Simulation summary

| Compound | Space group | Case | Theory | Remark | Surface energy [J/m²] |
|---|---|---|---|---|---|
| ZnAl3 | P4/mmm | (110)-oriented surface, 8.0-Å-thick slab | PET-OMat-S (machine-learned potential) | - | 0.86 |
| ScAlN2 | P4/nmm | (001)-oriented surface, 8.4-Å-thick slab | PET-MAD-S 1.6 (machine-learned potential) | - | 1.09 |
| SrMg2PtGe | I4mm | (100)-oriented surface, 6.6-Å-thick slab | HSE | doubtful: it includes the strain energy of another functional's geometry | 1.02 |
| CoNi2Al2 | I4/mmm | (001)-oriented surface, 14.4-Å-thick slab | GGA-PBEsol | - | 2.55 |
| FeNi2 | P-62m | (10-10)-oriented surface, 11.7-Å-thick slab | GGA-PBEsol | - | 2.45 |
| V4GaGeC2 | P-6m2 | (11-20)-oriented surface, 7.3-Å-thick slab | HSE | doubtful: it includes the strain energy of another functional's geometry | 2.72 |
| KNaLaNbO5 | P4/nmm | (100)-oriented surface, 11.5-Å-thick slab | HSE12s | doubtful: it includes the strain energy of another functional's geometry | 0.81 |
| CrB-type yttrium monosilicide | Cmcm | (001)-oriented surface, 11.4-Å-thick slab | MACE-MPA-0 (machine-learned potential) | - | 1.31 |
| Pb2STe | C2/m | (001)-oriented surface, 14.3-Å-thick slab | r2SCAN+rVV10 | doubtful: it includes the strain energy of another functional's geometry | 0.45 |
| V4Mo5 | I4/mmm | (110)-oriented surface, 12.9-Å-thick slab | PET-OMat-S (machine-learned potential) | - | 2.67 |
| PdAuAgCu | P4mm | (110) surface, 8.1 Å film | GGA-PBEsol | - | 1.47 |
| Ca2Pd2Cu | Fdd2 | (100)-oriented surface, 7.2-Å-thick slab | GGA-PBEsol | - | 1.18 |